Compound & Space group & Theory & Highest phonon frequency [cm-1] & Highest longitudinal phonon frequency at gamma [cm-1] & Mean phonon frequency [cm-1] & Debye temperature of the mean phonon frequency [K] & Widest phonon gap [cm-1] & Zero point energy [meV/atom] \\
\hline
SrCaLaBiO₆ & Pc, monoclinic & DFT (r2SCAN) & 618 & 618 & 286 & 548 & 36 & 53.1 \\
Nd₃FeGaS₇ & P6₃, hexagonal & DFT (r2SCAN) & 391 & 391 & 190 & 365 & 34 & 35.4 \\